Calculated properties

r2SCAN predicts that the (201) surface of WSi [P213] has a workfunction of 4.58 eV.
r2SCAN gives the (101) surface plane of YIr2Ga2 [P4/nmm] a workfunction of 3.75 eV.
r2SCAN predicts that the (010) surface of Ba3Al3Si2 [Cmcm] has a workfunction of 2.56 eV.
r2SCAN predicts that the (110) surface plane of LiAg3O4 [P-43n] has a workfunction of 5.59 eV.
r2SCAN gives the (101) surface plane of Ca2CoIn8 [P4/mmm] a workfunction of 3.64 eV.
r2SCAN gives the (112) surface plane of Fe3B4 [Immm] a workfunction of 4.88 eV.
r2SCAN gives the (110) surface plane of ErNiRh2B [P4/mmm] (without spin polarization) a workfunction of 3.67 eV.
r2SCAN gives the (0001) surface of Cu3Sc3Te8 [R-3m] a workfunction of 5.65 eV.
r²SCAN+rVV10 predicts that the (112) surface plane of BaIrIn2 [Cmcm] has a workfunction of 3.31 eV.
r2SCAN gives the (011) surface plane of ordered NiGe0.75Si0.25 [P2_1/m] (without spin polarization) a workfunction of 4.68 eV.
r2SCAN predicts that the (211) surface plane of ScNi [Pm-3m] (without spin polarization) has a workfunction of 3.30 eV.
r2SCAN predicts that the (332) surface plane of Zr2Ga [I4/mcm] has a workfunction of 3.97 eV.
r2SCAN predicts that the (013) surface plane of Sr5Rh14B10 [Fmmm] has a workfunction of 3.12 eV.
r2SCAN predicts that the (211) surface plane of DyGa3 [Pm-3m] has a workfunction of 3.84 eV.
r2SCAN gives the (111) surface plane of Rh2Pt5 [C2/m] a workfunction of 5.17 eV.
r2SCAN predicts that the (010) surface plane of DyFe5B2 [Immm] has a workfunction of 3.56 eV.
r²SCAN+rVV10 predicts that the (121) surface plane of HgIn4Te3 [P2/c] has a workfunction of 4.31 eV.
r²SCAN+rVV10 predicts that the (0001) surface of BiSb3Te3 [R-3m] has a workfunction of 4.53 eV.
r2SCAN predicts that the (120) surface of Zr3P [P42/n] has a workfunction of 3.50 eV.
r2SCAN gives the (110) surface plane of HfCu4Cd [F-43m] a workfunction of 4.51 eV.
r2SCAN gives the (100) surface plane of TaVCo4 [F-43m] a workfunction of 4.08 eV.
r2SCAN predicts that the (0001) surface plane of ScVB4 [P6/mmm] has a workfunction of 3.45 eV.
r2SCAN gives the (112) surface of Ta7W5 [P4/mmm] a workfunction of 4.41 eV.
r2SCAN predicts that the (001) surface plane of BaIn2Al2 [I4/mmm] has a workfunction of 2.41 eV.